Within transition-state theory on HSE06-D3(BJ)//r²SCAN+rVV10, the reaction O-H* + AlEt3 → O-AlEt2* + C2H6 (AlEt3 = triethylaluminium) on methylated amorphous SiO₂ with 2.8 × 10¹⁴ Si-CH₃/cm² and 1.4 × 10¹⁴ OH/cm² (SiOCH model) (surface cell area 1.45 nm², p = 10 Pa) (remark: not checked against measurements; one patch of a glass that a learned potential made; the slab may have a lower form) is found to have a Arrhenius activation energy of desorption of the gaseous product (250 °C) of 0.38 eV and a log10 of the rate constant of desorption of the gaseous product in s⁻¹ (250 °C) of 11.2.